Computed values

Q: What does DFT-PBE give for S1 Se1 Te1 Zn3 in P3m1, no. 156 (-3% (112̄0) biaxial strain)?
A: The a-axis length is 4.024 Å, the cell parameter along the c axis is 19.49 Å, the ρ is 5.141 g/cm3, the mean nearest-neighbor separation is 2.430 Å, the shortest Se nearest-neighbour distance is 2.432 Å and the maximum distance from Se to its first-shell neighbors is 2.487 Å.

Q: What does DFT-PBEsol give for a nanosheet of Ga1 In1 S1 Se1 (in-plane strain: -1%, biaxial)?
A: The directionally averaged hole effective mass (harmonic mean) is 0.270 m_0, the E_strained − E_unstrained is 1.885 meV atom⁻¹ and the mean in-plane stress (σ_xx + σ_yy)/2 (negative in compression) is -0.880 N/m.

Task: estimate the DFT-PBE result for CoCu in Cm.
Answer: near-Fermi-level density of states (DOS, window half-width ≈ 0.4 eV) 0.999 states/eV per atom, electron spin polarization in an energy window around E_F -66.37 % and maximum local spin moment 1.631 Bohr magnetons

Task: estimate the DFT (r2SCAN) result for Al3NiN in Pm-3m.
Answer: near-Fermi-level density of states (DOS, window half-width ≈ 0.2 eV) 0.241 states/eV per atom

Q: What does DFT-PBE give for Mn2PtNi9 in P4/mmm?
A: The near-Fermi-level density of states (DOS, window half-width ≈ 0.4 eV) is 1.217 states/eV per atom, the electron spin polarization in an energy window around E_F is -26.19 % and the maximum local spin moment is 3.356 Bohr magnetons.

Task: estimate the DFT-PBEsol result for S1 Se3 V2 in P3m1, no. 156 (with the lattice vectors of Mo₂SSe₃).
Answer: magnetic moment 0.28 μ_B/atom

Task: estimate the DFT (LDA) result for CaSnZnO3 in P4mm.
Answer: V/N 14.8 Å^3/atom

Q: What does DFT-PBE give for HgSO4 in F-43m (at 4 GPa)?
A: The electron effective mass is 0.46 m_0.